reaction Ru(CH2CHCH2)2(cod)* + O* → Ru(CH2CHCH2)2* + cyclo[CH(O)CH2CH2CHCHCH2CH2CH]* on Ru(0001) precovered with 7.5 O per nm², 1.59 nm² cell, cod: 1,5-cyclooctadiene by harmonic transition-state theory on optB88-vdW//rev-vdW-DF2 (remark: the same calculation in rev-vdW-DF2 missed its lab check on clean surfaces' barriers; only an estimate, as no saddle converged; may be too fast, as any rise to the separated fragments isn't counted) → log10 of the forward rate constant in s⁻¹ (200 °C, per site at unit coverages) -22.5, log10 of the forward rate constant in s⁻¹ (300 °C, per site at unit coverages) -16.0, log10 of the forward rate constant in s⁻¹ (400 °C, per site at unit coverages) -11.4
hexagonal GeO$_2$, Ni interstitial, minimum-energy geometry along the jump path by DFT (r2SCAN) (remark: a rival form or path lies close; the supercell may bias an open shell's anisotropy; not checked against measurements) → lowest principal value of the elastic dipole (positive if it expands the crystal) (charge +2, Fermi level at the valence band top) -0.9 eV, middle principal value of the elastic dipole (positive if it expands the crystal) (charge +2, Fermi level at the valence band top) 1.0 eV, highest principal value of the elastic dipole (positive if it expands the crystal) (charge +2, Fermi level at the valence band top) 3.8 eV
Pd_4 cluster on α-cristobalite SiO$_2$(101) (2.4 OSiMe3/nm², 2.4 OH/nm²), lowest total energy among the structures sampled, no cluster-surface reaction by r2SCAN+rVV10 (remark: this method missed its lab check; may include a change of the surface itself; an atom lies within the surface; this method wrongly makes the bulk metal magnetic) → energy per atom relative to the bulk metal 1.96 eV
layered hexagonal GaN alloyed with Ca and Nb (16.7% and 8.33% of the cation sublattice, respectively), flat layers imposed, fully relaxed, single Ga$_{36}$Ca$_8$Nb$_4$N$_{48}$ SQS by DFT (PBEsol) (remark: the same calculation in HSE06 missed its lab check) → calculated band gap (counting any defect levels) 1.06 eV